{"compound": "baddeleyite (zirconium(IV) oxide)", "system": "fluorine-on-oxygen substitution paired with an oxygen vacancy, charge 0, spin 1/2, on the O site with 4 Zr at a mean 2.21 Å and the O site with 3 Zr at a mean 2.09 Å, about C1 symmetry, nucleus: Zr with 6 O at 2.06 to 2.26 Å, 3.34 Å from the atom with the most spin", "method": "DD-PBE0 on HSE06 geometries", "remark": "hardly checked against measurements for such a metal; much of the isotropic part may be the PAW potential's error; the isotropic part is numerically unsure by about 3 MHz; the orbital term is left out, and may be large; the isotropic part lacks core polarization", "a_iso(⁹¹Zr) [MHz]": -9.43}